Crystal & Symmetry & System & Functional & Volume per atom [Å³ per atom] \\
\hline
LuYIn2O6 & P3m1 & at 9 GPa & GGA-PBEsol & 12 \\
BaMoS4 & #88 & -3% uniaxial strain along [001] & r²SCAN & 28 \\
GeSi3O8 & Immm & +1.5% biaxial strain in the (001) plane & rigid-ion Morse (force field) & 9 \\
In4GaPAs4 & #107 & - & GGA-PBE & 22 \\
VAu4 & #87 & - & GGA-PBEsol & 17 \\
ordered Sn0.25Ge0.125Si0.625 & #8 & - & MACE-MPA-0 (machine-learned potential) & 24 \\
CrAl5 & #167 & - & GGA-PBE & 15 \\
Mg2SiGeO6 & R3 & +0.5% biaxial strain in the (0001) plane & rigid-ion Morse (force field) & 10 \\
Eu2SmAl & #74 & - & PBE+U & 33 \\
YAl2N3 & #156 & - & GGA-PBEsol & 13 \\
ordered ReS1.5Se0.5 & #8 & - & PBE+D3(BJ) & 18 \\
TiTa2V5C4 & P3m1 & - & SevenNet-l3i5 (machine-learned potential) & 12 \\
Mn3Ge & #221 & - & AM05 & 12 \\
Mo4S3Se4Te & #6 & +1% uniaxial strain along [010] & PBE+D3(BJ) & 19 \\
AlTaAs2I2 & #6 & at 1 GPa & DFT-LDA & 24 \\
La2NiZnS6 & #148 & - & PET-OMAD-S (machine-learned potential) & 19 \\